r2SCAN+rVV10 run on TaV3Se8 (space group P-6m2) finished: shear modulus = 25.7 GPa, Young's modulus = 64.3 GPa, Poisson ratio = 0.25, density = 6.37 g/cm³, hydrostatic bulk modulus = 33.4 GPa, universal anisotropy index = 4.1
r2SCAN run on PbS2 (lead disulfide) (space group I4/mcm) finished: shear modulus = 24.6 GPa, Young's modulus = 64.5 GPa, Poisson ratio = 0.31, density = 6.30 g/cm³, hydrostatic bulk modulus = 57.3 GPa, universal anisotropy index = 1.0
r2SCAN run on ZrNi2Rh (space group P4/mmm) finished: shear modulus = 95.7 GPa, Young's modulus = 247 GPa, Poisson ratio = 0.29, density = 9.45 g/cm³, hydrostatic bulk modulus = 196 GPa, universal anisotropy index = 0.33
r2SCAN run on CuCoSnS4 (space group Imma) finished: shear modulus = 51.6 GPa, Young's modulus = 131 GPa, Poisson ratio = 0.27, density = 4.92 g/cm³, hydrostatic bulk modulus = 95.8 GPa, universal anisotropy index = 0.25
r2SCAN run on AgScSeS (space group R3m) finished: shear modulus = 20.4 GPa, Young's modulus = 55.7 GPa, Poisson ratio = 0.37, density = 4.90 g/cm³, hydrostatic bulk modulus = 67.9 GPa, universal anisotropy index = 1.9
r2SCAN run on NdRhSi2 (space group Cmcm) finished: shear modulus = 50.7 GPa, Young's modulus = 134 GPa, Poisson ratio = 0.32, density = 6.77 g/cm³, hydrostatic bulk modulus = 126 GPa, universal anisotropy index = 0.17
r2SCAN run on Co3GaAl2 (space group P4/mmm) finished: shear modulus = 124 GPa, Young's modulus = 301 GPa, Poisson ratio = 0.22, density = 7.24 g/cm³, hydrostatic bulk modulus = 176 GPa, universal anisotropy index = 0.25
r2SCAN+rVV10 run on Y8MgS4 (space group I4/m) finished: shear modulus = 39.1 GPa, Young's modulus = 97.3 GPa, Poisson ratio = 0.24, density = 4.30 g/cm³, hydrostatic bulk modulus = 63.4 GPa, universal anisotropy index = 0.38
r2SCAN run on Ba3ScSn2O9 (space group P-3m1) finished: shear modulus = 82.5 GPa, Young's modulus = 208 GPa, Poisson ratio = 0.26, density = 6.49 g/cm³, hydrostatic bulk modulus = 146 GPa, universal anisotropy index = 0.03
r2SCAN run on Y2Ir4Ga3Sn (space group P-4m2) finished: shear modulus = 30.0 GPa, Young's modulus = 84.4 GPa, Poisson ratio = 0.41, density = 11.3 g/cm³, hydrostatic bulk modulus = 148 GPa, universal anisotropy index = 0.74
r2SCAN+rVV10 run on C9H16O5Si2 (space group C2/c) finished: shear modulus = 7.4 GPa, Young's modulus = 18.5 GPa, Poisson ratio = 0.25, density = 1.58 g/cm³, hydrostatic bulk modulus = 12.2 GPa, universal anisotropy index = 2.1
r2SCAN run on La2B3Br (space group P-6m2) finished: shear modulus = 49.4 GPa, Young's modulus = 121 GPa, Poisson ratio = 0.23, density = 5.67 g/cm³, hydrostatic bulk modulus = 72.4 GPa, universal anisotropy index = 0.43
r2SCAN run on Hf3Zn3C (space group Fd-3m) finished: shear modulus = 93.6 GPa, Young's modulus = 231 GPa, Poisson ratio = 0.23, density = 11.3 g/cm³, hydrostatic bulk modulus = 145 GPa, universal anisotropy index = 0.00
r2SCAN+U run on MgNi2O4 (space group I41/amd) finished: shear modulus = 64.4 GPa, Young's modulus = 171 GPa, Poisson ratio = 0.33, density = 4.90 g/cm³, hydrostatic bulk modulus = 168 GPa, universal anisotropy index = 1.4
r2SCAN run on Tb2Ni2Al (space group Immm) finished: shear modulus = 37.1 GPa, Young's modulus = 98.6 GPa, Poisson ratio = 0.33, density = 8.25 g/cm³, hydrostatic bulk modulus = 96.1 GPa, universal anisotropy index = 0.57
r2SCAN+rVV10 run on Ca3GeSe4 (space group Pmm2) finished: shear modulus = 32.9 GPa, Young's modulus = 81.4 GPa, Poisson ratio = 0.24, density = 4.19 g/cm³, hydrostatic bulk modulus = 51.7 GPa, universal anisotropy index = 0.63
r2SCAN+U run on CrV5(PO4)6 (space group P1) finished: shear modulus = 51.9 GPa, Young's modulus = 141 GPa, Poisson ratio = 0.35, density = 3.42 g/cm³, hydrostatic bulk modulus = 160 GPa, universal anisotropy index = 1.0
r2SCAN run on CaBi2B4O10 (space group P-1) finished: shear modulus = 29.3 GPa, Young's modulus = 76.4 GPa, Poisson ratio = 0.30, density = 5.45 g/cm³, hydrostatic bulk modulus = 61.1 GPa, universal anisotropy index = 3.5
r2SCAN+rVV10 run on La2PdPtSb2 (space group P3m1) finished: shear modulus = 36.6 GPa, Young's modulus = 96.9 GPa, Poisson ratio = 0.32, density = 9.07 g/cm³, hydrostatic bulk modulus = 85.4 GPa, universal anisotropy index = 0.36
r2SCAN run on Y2Pd2Sn (space group Cmmm) finished: shear modulus = 31.8 GPa, Young's modulus = 85.3 GPa, Poisson ratio = 0.34, density = 7.59 g/cm³, hydrostatic bulk modulus = 88.1 GPa, universal anisotropy index = 1.2
r2SCAN run on Li2Ca2Si2O7 (space group P6122) finished: shear modulus = 51.8 GPa, Young's modulus = 130 GPa, Poisson ratio = 0.26, density = 2.83 g/cm³, hydrostatic bulk modulus = 89.4 GPa, universal anisotropy index = 0.23
r2SCAN run on Ca4SeS3 (space group P2/c) finished: shear modulus = 41.2 GPa, Young's modulus = 100 GPa, Poisson ratio = 0.22, density = 2.92 g/cm³, hydrostatic bulk modulus = 58.8 GPa, universal anisotropy index = 0.25
r2SCAN run on Sr4AuZn (space group P4/mmm) finished: shear modulus = 11.9 GPa, Young's modulus = 30.4 GPa, Poisson ratio = 0.27, density = 4.64 g/cm³, hydrostatic bulk modulus = 22.1 GPa, universal anisotropy index = 0.18
r2SCAN run on Au7Zn3 (space group C2/m) finished: shear modulus = 16.7 GPa, Young's modulus = 48.3 GPa, Poisson ratio = 0.44, density = 15.9 g/cm³, hydrostatic bulk modulus = 137 GPa, universal anisotropy index = 2.2